Compound & Case & Theory & Remark & Result \\
\hline
(100) 180° domain wall in orthorhombic Pca21 HfO$_2$ & with the tetragonal pattern reversed and the polar layers in register, at +2% biaxial strain across the polar axis & r2SCAN+rVV10 & not checked against measurements & calculated band gap (of a single domain, on the supercell's k-mesh) 4.97 eV; calculated band gap (with the walls, on the supercell's k-mesh) 4.83 eV; valence band edge relative to a single domain's 0.02 eV; conduction band edge relative to a single domain's -0.12 eV \\
sphalerite-type AlN with Cr occupying 8.33% of the cation sublattice & stress-free, one quasi-random Al44Cr4N48 cell & HSE06 on r2SCAN+rVV10 geometries & this method missed its lab check & calculated band gap (counting any defect levels) 1.42 eV \\
4-layer stack of GaSe in AbbA BccB CaaC AbbA stacking & sites lettered from the bottom, anions in capitals & LDA & not checked against measurements & calculated band gap 1.19 eV \\
wurtzite Al0.67Sc0.33N with Y on 8.33% of the cation sites & (0001) film at +3% biaxial strain, one quasi-random Al28Sc16Y4N48 cell, uniform polarization reversal through the layered hexagonal structure & HSE06 on r2SCAN+rVV10 geometries & - & calculated band gap (at the transition state) 2.26 eV \\
polar orthorhombic (Pca21) ZrO2 with Sc on 6.25% of the cation sites and compensating vacancies on 1.56% of the O sites & (111) film at +2% biaxial strain, one quasi-random Zr30Sc2O63 cell, uniform polarization reversal with oxygen crossing the cation planes, through Pbcm & HSE06 on r2SCAN+rVV10 geometries & - & calculated band gap (at the transition state) 4.80 eV \\
tetragonal (P42/nmc) Hf0.5Zr0.5O2 with Bi on 18.8% of the cation sites and compensating vacancies on 4.69% of the O sites & stress-free, one quasi-random Hf13Zr13Bi6O61 cell & HSE06 on r2SCAN+rVV10 geometries & not checked against measurements; the tetragonal cell is distorted, and is tetragonal only on average & calculated band gap (counting any defect levels) 4.63 eV \\
layered hexagonal (held flat) Ga0.75Sc0.25N with Al on 16.7% of the cation sites & stress-free, one quasi-random Ga28Sc12Al8N48 cell & r²SCAN & the same calculation in HSE06 missed its lab check & calculated band gap (counting any defect levels) 2.24 eV \\
Al$_{0.67}$Sc$_{0.33}$N:Ca (layered hexagonal, planarity enforced, Ca = 6.25% of cations, compensating V_N = 2.08% of N sites) & stress-free, one quasi-random Al29Sc16Ca3N47 cell & HSE06 on r2SCAN+rVV10 geometries & this method missed its lab check & calculated band gap (counting any defect levels) 1.91 eV \\